{"compound": "β-Si3N4(0001) with 6.0 OH and 6.0 NH per nm², carrying the product of Ru(dmbd)(CO)3 → Ru(dmbd)(CO)2* + CO", "system": "reaction Ru(dmbd)(CO)2* + H2 → Ru(dmbd)(CO)(H2)* + CO, at a gas pressure of 10 Pa, in a 1.50 nm² simulation cell", "method": "transition-state theory on HSE06-D3(BJ)//r²SCAN+rVV10", "remark": "not checked against measurements; the adsorbed and transition states count from slightly different forms of the surface; the reference surface relaxed to a lower form; the slab has a lower form", "lg(r_net / s⁻¹) per site, competing pathways excluded, T = 150 °C": -15.5, "lg(r_net / s⁻¹) per site, competing pathways excluded, T = 250 °C": -11.9, "lg(r_net / s⁻¹) per site, competing pathways excluded, T = 350 °C": -9.5, "lg(r_net / s⁻¹) per site, competing pathways excluded, T = 450 °C": -7.7}
{"compound": "a-SiO2 with an OH site density of 4.1 sites/nm²", "system": "reaction Ru(tmm)(CO)3 → Ru(tmm)(CO)2* + CO (Ru(tmm)(CO)3 = tricarbonyl(trimethylenemethane)ruthenium) at a full inhibitor layer of tris(dimethylamino)(methyl)silane (bound by SiMe(NMe2)3 + H* → SiC5H15N2* + C2H7N; 1.4 per nm²), less one molecule per cell,, at a gas pressure of 10 Pa, in a 1.45 nm² simulation cell", "method": "transition-state theory on r²SCAN+rVV10", "remark": "not checked against measurements; an unconfirmed saddle; one patch of a glass that a learned potential made; the slab has a lower form; with estimated vibrations", "lg(r_net / s⁻¹) per site, competing pathways excluded, T = 150 °C": -15.2, "lg(r_net / s⁻¹) per site, competing pathways excluded, T = 250 °C": -12.6, "lg(r_net / s⁻¹) per site, competing pathways excluded, T = 350 °C": -10.8}